Compound & Space group & Case & Functional & Work function φ [eV] & experiment \\
\hline
Sm5Fe2Ga & I4/mcm & (100) surface & r2SCAN meta-GGA & 2.84 & - \\
PtPdMn (0 1 3) surface & Pnma, No. 62 & - & r2SCAN meta-GGA & 4.86 & - \\
Al$_{3}$Co$_{6}$Fe$_{2}$Zr (1 0 0) surface & Immm, No. 71 & - & r2SCAN meta-GGA & 4.47 & - \\
CoFe$_{2}$Ge (2 1 0) surface & F-43m, No. 216 & - & r2SCAN meta-GGA & 4.34 & - \\
AlOs$_{3}$Zr$_{3}$Si$_{2}$ (20-21) surface & P-62m, No. 189 & - & r2SCAN meta-GGA & 4.21 & - \\
Mn$_{8}$Ca$_{3}$NaSi$_{8}$ (0 0 1) surface & P4/mmm, No. 123 & - & r2SCAN meta-GGA & 2.83 & - \\
WSi2 & Pnma & (100) surface & r2SCAN meta-GGA & 5.08 & WSi2 (I4/mmm): work function 4.62 eV \\
Nb3V2N6 & P63/mcm & (10-13) surface & r2SCAN meta-GGA & 3.96 & - \\
Sn$_{4}$Pd$_{3}$Fe$_{2}$Ti$_{4}$ (1 0 1) surface & P4$_{2}$/nmc, No. 137 & - & r2SCAN meta-GGA & 4.23 & - \\
Fe$_{2}$Ta (2 1 1) surface & Fd-3m, No. 227 & - & r2SCAN meta-GGA & 4.26 & - \\
Ti$_{3}$BO (0 1 0) surface & Cmcm, No. 63 & - & DFT (PBEsol) & 3.95 & - \\
Rh$_{2}$O$_{3}$ (0 3 1) surface & Immm, No. 71 & - & r2SCAN meta-GGA & 6.19 & - \\